Simulation summary

* MoWN2 (P3m1, #156): AM05 DOS within ~0.2 eV of E_F 0.638 states/eV per atom, shear modulus (VRH average) 74.22 GPa, Hill-averaged Young's modulus 205.9 GPa, c11 370.1 GPa, c12 209.0 GPa, c13 257.1 GPa
* RhCuAl4 (P4/mmm), at 5 GPa: LDA DOS within ~0.2 eV of E_F 0.452 states/eV per atom
* niobium diselenide (NbSe2), isolated sheet: GGA-PBE DOS within ~0.2 eV of E_F 0.907 states/eV per atom
* Al6Co2Pt (P4/mmm, #123), at 2 GPa: GGA-PBEsol DOS within ~0.2 eV of E_F 0.504 states/eV per atom